Simulation summary

Calculations on the (10-10) surface of Sc2InN3 in P-3m1 (14.0 Å film) with DFT (r2SCAN) yield a surface energy of 3.05 J/m2.
With DFT (r2SCAN), we obtain for the Se_Br defect in BrClNa6O2 in Fm-3m, #225 (substitution level 1/4) a substitution energy of 2.13 eV.
With DFT-PBEsol, we obtain for the Sc_Ta defect (site 2 of 2) in C3NbTaTi in P-3m1, #164 (x_Sc = 16.7%) a lattice constant a of 3.118 Å, a lattice constant c of 15.22 Å, a mean distance from the doped site to its 6 nearest neighbours of 2.236 Å and a change in volume per atom of 0.275 %.
Calculations on AgCuRu2 in P2/m, #10 with AM05 yield a calculated band gap of 0.00 eV.
Calculations on a nanosheet of SSeZr in P3m1, #156 (thickness of 2 layers) with PBE+D3(BJ) yield a cleavage energy of 0.45 J/m2.
Calculations on the (001) surface of B20 PtAl in P213 (9.7 Å film) with DFT (r2SCAN) yield a density of states within about 0.2 eV of the Fermi level of 0.302 states/eV per atom.
With r²SCAN+rVV10, we obtain for the V_Pb[0] defect (site 3 of 4) in Pb4SSeTe2 in Pmm2, #25 (32-atom simulation cell) a calculated widest gap near the Fermi level of 0.692 eV and a calculated gap between filled and empty levels of 0.000 eV.
Calculations on the (100) surface of löllingite (As2Fe) (10.5 Å thick) with MACE-MPA-0 (machine-learned potential) yield a surface energy of 1.81 J/m2.
With DFT-PBE, we obtain for the (010) surface of orthorhombic MgSiN2 in Pna21 (16.2 Å film) a mean distance to the nearest neighbour of 1.814 Å, a distance between the film's outermost nuclei of 15.00 Å and a shortest distance between two atoms of 1.647 Å.
With DFT-PBE, we obtain for CuSn4 in Ccce, #68 a lattice constant a of 6.461 Å, a lattice constant b of 11.93 Å, a lattice constant c of 6.396 Å, a density of 7.257 g/cm³, a mean distance to the nearest neighbour of 2.797 Å and a shortest distance between two atoms of 2.797 Å.
With optB88-vdW, we obtain for a neutral Ta vacancy in ferroelectric LiTaO3 in R3c (40-atom cell) a net spin moment of the cell of 5 μB and a largest spin moment on one atom of 0.815 μB.
With MACE-MPA-0 (machine-learned potential), we obtain for the H_i[0] defect in Cu2GaInO4 in P-3m1, #164 (relative to the pure elements, supercell of 32 atoms) a formation energy of 0.47 eV.
Calculations on S substituting for N (next to 3 Sn and 1 Zn) in ZnSnN2 in R3m (1 in 14) with PBEsol+D3(BJ) (remark: doubtful: it includes the strain energy of another functional's geometry) yield a substitution energy of 0.69 eV.
With PET-OMAD-S+D3(BJ) (machine-learned potential), we obtain for BiSc3SeTe5 in Cm, #8 a formation energy of -0.90 eV/atom.
With HSEsol, we obtain for a (100)-oriented In2N3Sc surface in Cmc2_1, #36 (16.0 Å thick) an electron affinity of 4.04 eV.
Calculations on a (010)-oriented MnP-type GeNi surface (5.2 Å thick) with DFT (r2SCAN) yield a work function of 4.58 eV.
Calculations on the (0001) surface of ilmenite-type MgSnO3 in R-3 (14.1 Å film) with DFT (LDA) yield a calculated band gap of 3.03 eV. In the lab, MgSnO3 (phase not stated) shows an optical gap of 3.38 eV (film, direct allowed, spray-deposited from 1:1 Mg:Sn solution, annealed at 500 C, Tauc plot).
Calculations on a (110)-oriented InN2Sc surface in P4/mmm, #123 (11.4 Å thick) with PBE0 yield an electron affinity of 2.85 eV.
Calculations on a film with its surfaces parallel to the (001) planes of FeMo2 (thickness ≈ 13 Å, indexed as {110} in the underlying cubic cell, Re substituted for the outermost Mo) with DFT-PBEsol yield a density of states within about 0.2 eV of the Fermi level of 1.011 states/eV per atom, a spin polarisation near the Fermi level of -1.15 % and a largest spin moment on one atom of 2.278 μB.
Calculations on a (100)-oriented Co6Ru surface in C2/m, #12 (3.9 Å thick) with DFT-PBEsol yield a net magnetic moment of 1.57 μB/atom.
With DFT-PBE, we obtain for the (0001) surface of C40 TaSi2 in P6222 (11.0 Å film) a density of states within about 0.2 eV of the Fermi level of 0.734 states/eV per atom.
Calculations on a neutral H interstitial in Ru in Fm-3m (27-atom cell, from the pure elements) with DFT (r2SCAN) yield a formation energy of 0.16 eV.
Calculations on a (10-10)-oriented ε-NTa surface in P-62m, #189 (12.0 Å thick) with DFT-PBE yield a density of states within about 0.2 eV of the Fermi level of 0.337 states/eV per atom.
With MACE-MPA-0 (machine-learned potential), we obtain for AlGa3N4 in Cm, #8 a volume of 11.4 Å³/atom.